* Pd2SnAs (P21/c): r²SCAN bulk modulus B0 114 GPa
* AgMg2InS4 (Cm), pair: In Mg: a learned potential lowest two-atom swap energy from a machine-learned potential (MLIP-relaxed cells, no DFT relaxation) 0.20 eV, ΔE of the lowest-energy other atomic arrangement vs. the reference crystal by machine-learning force field (minimal cells, or any cell if clearly more stable than the reference, MLFF-relaxed and not DFT-relaxed) 23 meV atom⁻¹